{"formula": "gas-phase reaction CH3NC(CH3)NCH2 → CH3NCCH2 + CH2NH", "xc": "PBE0-D3(BJ)", "remark": "not checked against measurements", "reaction enthalpy at 298 K [kJ/mol]": 135.2, "reaction entropy ΔS at T = 298 K and p = 1 bar [J/(mol K)]": 162}
{"formula": "the gas-phase reaction Mo((CH3)3CN)2Cl2 → Mo((CH3)3CN)2Cl + Cl", "xc": "r²SCAN-D4//PBE0-D3(BJ)", "remark": "not checked against measurements", "reaction enthalpy at 298 K [kJ/mol]": 421.2}
{"formula": "the gas-phase reaction WOI2 → WOI + I", "xc": "ωB97M-V//PBE0-D3(BJ)", "remark": "not checked against measurements", "reaction enthalpy at 298 K [kJ/mol]": 309.4}
{"formula": "gas-phase reaction W(OMe)6 → WH(OMe)5 + HCHO", "xc": "CCSD(T)//PBE0-D3(BJ)", "remark": "not checked against measurements", "reaction enthalpy at 298 K [kJ/mol]": 187.3}
{"formula": "vapor-phase conversion of MoOF₄ and Al(CH₃)₂Cl into MoOClF₃ and Al(CH₃)₂F by exchange of ligands", "xc": "PW6B95-D3(BJ)//ωB97X-D3(BJ)", "remark": "not checked against measurements", "enthalpy of reaction at 298 K [kJ/mol]": -8.5}
{"formula": "the gas-phase reaction CH3C(CH2)CCH → CH2C(CH2)CCH + H", "xc": "PBE0-D3(BJ)", "remark": "not checked against measurements", "reaction enthalpy at 298 K [kJ/mol]": 357.3, "reaction entropy ΔS at T = 298 K and p = 1 bar [J/(mol K)]": 108}
{"formula": "gas-phase reaction SiBrCl3 → SiCl3 + Br", "xc": "rev-vdW-DF2//PBE0-D3(BJ)", "reaction enthalpy at 298 K [kJ/mol]": 361.6}
{"formula": "the gas-phase reaction cyclo[C(CH3)CH2CH2CH2CH2CH] → cyclo[C(CH3)CH2CH2CH2CHCH] + H", "xc": "optB88-vdW//PBE0-D3(BJ)", "remark": "not checked against measurements", "reaction enthalpy at 298 K [kJ/mol]": 333.2}
{"formula": "gas-phase reaction Ir(thd)(cod) + H2 → IrH(cod) + Hthd", "case": "cod: 1,5-cyclooctadiene, thd: 2,2,6,6-tetramethyl-3,5-heptanedionato", "xc": "ωB97M(2)//PBE0-D3(BJ)", "remark": "not checked against measurements", "reaction enthalpy at 298 K [kJ/mol]": 208.6}
{"formula": "gas-phase reaction Al(acac)Cl2 → AlCl2 + acac", "case": "acac: acetylacetonate", "xc": "ωB97M-V//PBE0-D3(BJ)", "remark": "not checked against measurements", "reaction enthalpy at 298 K [kJ/mol]": 590.9}
{"formula": "gas-phase reaction NbO(NMe2)3 → Nb(O)H(NMe2)2 + MeN=CH2", "xc": "PBE0-D3(BJ)", "remark": "not checked against measurements", "reaction enthalpy at 298 K [kJ/mol]": 194.9, "reaction entropy ΔSr (298 K, 1 bar) [J/(mol K)]": 176}
{"formula": "gas-phase reaction InCl2(OEt) → InHCl2 + MeCHO", "xc": "ωB97M(2)//PBE0-D3(BJ)", "remark": "not checked against measurements", "reaction enthalpy at 298 K [kJ/mol]": 75.3}
{"formula": "the gas-phase reaction Y(OMe)3 + NH3 → Y(NH2)(OMe)2 + MeOH", "xc": "ωB97M(2)//PBE0-D3(BJ)", "remark": "not checked against measurements", "reaction enthalpy at 298 K [kJ/mol]": 80.2}
{"formula": "gas-phase reaction BCl2(NiPr2) → BHCl2 + iPrN=CMe2", "xc": "ωB97M-V//PBE0-D3(BJ)", "remark": "not checked against measurements", "reaction enthalpy at 298 K [kJ/mol]": 194.5, "Gibbs free energy change of the reaction at 298 K and 1 bar [kJ/mol]": 135, "Gibbs free energy change of the reaction at 500 K and 1 bar [kJ/mol]": 94, "Gibbs free energy change of the reaction at 700 K and 1 bar [kJ/mol]": 54}
{"formula": "gas-phase reaction Sn(NMe2)4 + H2S → Sn(NMe2)3(SH) + HNMe2", "xc": "PBE0-D3(BJ)", "remark": "not checked against measurements", "reaction enthalpy at 298 K [kJ/mol]": -69.1, "reaction entropy ΔSr (298 K, 1 bar) [J/(mol K)]": 43}
{"formula": "the gas-phase reaction Al(CH3CH(CH3)O)Cl2 → Al(CH3)Cl2 + CH3CHO", "xc": "r²SCAN+rVV10//PBE0-D3(BJ)", "remark": "not checked against measurements", "reaction enthalpy at 298 K [kJ/mol]": 162.6}
{"formula": "gas-phase reaction CH3CH2CCH → CH3CHCCH + H", "xc": "ωB97M(2)//PBE0-D3(BJ)", "remark": "not checked against measurements", "reaction enthalpy at 298 K [kJ/mol]": 373.3}
{"formula": "gas-phase silylation Co(tmeda)Cl2 + SiH4 → Co(tmeda)(SiH3)Cl + HCl", "case": "tmeda: tetramethylethylenediamine", "xc": "PW6B95-D3(BJ)//ωB97X-D3(BJ)", "remark": "not checked against measurements", "enthalpy of reaction at 298 K [kJ/mol]": 149.6}
{"formula": "the gas-phase reaction ZrCl3(NEtMe) → ZrHCl3 + MeN=CHMe", "xc": "ωB97M(2)//PBE0-D3(BJ)", "remark": "not checked against measurements", "reaction enthalpy at 298 K [kJ/mol]": 222.0}
{"formula": "gas-phase reaction TaH3Cp2 → TaH2Cp2 + H", "xc": "rev-vdW-DF2//PBE0-D3(BJ)", "remark": "not checked against measurements", "reaction enthalpy at 298 K [kJ/mol]": 275.8}
{"formula": "the gas-phase reaction As(OEt)3 → AsH(OEt)2 + MeCHO", "xc": "PBE0-D3(BJ)", "remark": "not checked against measurements", "reaction enthalpy at 298 K [kJ/mol]": 106.9, "reaction entropy ΔSr (298 K, 1 bar) [J/(mol K)]": 175}
{"formula": "gas-phase reaction WOBr4 → WBr4 + O", "xc": "ωB97M-V//PBE0-D3(BJ)", "remark": "not checked against measurements; unsure, as CCSD(T) disagrees", "reaction enthalpy at 298 K [kJ/mol]": 539.0}
{"formula": "the gas-phase reaction AlH2(N(CH3)2) → AlH(N(CH3)2) + H", "xc": "PBE0-D3(BJ)", "remark": "not checked against measurements", "reaction enthalpy at 298 K [kJ/mol]": 338.3, "reaction entropy ΔS at T = 298 K and p = 1 bar [J/(mol K)]": 122}
{"formula": "gas-phase addition of HI to WOCl₄ to form W(OH)Cl₄I", "xc": "PW6B95-D3(BJ)//ωB97X-D3(BJ)", "remark": "not checked against measurements", "enthalpy of reaction at 298 K [kJ/mol]": 30.1}